Within HSE06-D3(BJ)//r2SCAN+rVV10, the etch step (*O)SnF3 + H2O(g) → *OH + SnF3(OH)(g) (H2O breaking the last Sn-O back bond; once the site has reacted with 2 HF; Sn in place of the reacting Si atom; the site also has a dative bond to *OH) on α-cristobalite SiO2(101) with 4.9 single silanols per nm² (1.63 nm² cell) (remark: not checked against measurements; a better way to the gas may need less; other bonds change too) is found to have an E_des of the gaseous product of 1.68 eV.